First-principles data

LaV0.25Sc0.75O3 (Pnma), random alloy by r2SCAN+U => energy of formation -3.8 eV per atom
Sr4Te3S (P2/c), neutral S vacancy, S-rich by r2SCAN+rVV10 => unrelaxed formation energy 5.33 eV, change of net moment 0.0 μB
GaAl7N8 (Cm), N on Al's site, site 4b at 0.25 0.25 0.5, in the growth that favours it most by r2SCAN with HSE06 band edges (remark: further charges may be stable) => formation energy with Fermi level at valence band top (charge -4) 25.10 eV
(10-10) CuLa3Se7Sn surface (No. 173), outermost layer a half layer of Cu, subsurface Se, from the bulk band edges by hybrid DFT (HSE06) => ionization potential 5.7 eV
alpha-quartz GeO2 (P3121), N on O's site next to a vacancy of O by hybrid DFT (HSE06) (remark: N_O–v_O(0) has rearranged away from the named sites) => net spin moment (charge 0) 1 μB
(103) Ge2Rh2Yb surface (No. 139), outermost layer Rh, subsurface Ge by DFT (r2SCAN) => work function 4.2 eV
(011) AsCdGeP surface (No. 24), outermost layer a half layer of As, subsurface Cd, from the bulk band edges by hybrid DFT (HSE06) => ionization potential 4.8 eV
Hf3S8Zr (No. 166), chlorine dopant on a sulfur site, 6c position, (x, y, z) = (0, 0, 0.25), growth chemical potentials minimizing the defect's E_form by r2SCAN+rVV10 with HSE06 band edges => formation energy with Fermi level at valence band top (charge +1) -1.23 eV, formation energy with Fermi level at valence band top (charge 0) 0.45 eV
(100) Se2Te surface (No. 5), outermost layer Se, subsurface Te by r2SCAN+rVV10 => outer atoms move out from slab middle (Se) 0.04 Å
O7Ti2Tm2 (No. 227), nitrogen dopant on an oxygen site, at (0.42, 0.12, 0.12), Wyckoff 48f by r2SCAN with HSE06 band edges (remark: 4f levels left out) => transition level above valence band (+3/+2) 1.55 eV, transition level below conduction band (+3/+2) 2.86 eV
HgMg2S4Zn (No. 121), antisite magnesium on the zinc sublattice by hybrid DFT (HSE06) (remark: further charges may be stable) => transition level above valence band (+2/0) 0.18 eV, transition level below conduction band (+2/0) 2.61 eV
CuNb2O6 (Pbcn), (001) surface, ending in O over O and O, from the bulk band edges by hybrid DFT (HSE06) => electron affinity 4.3 eV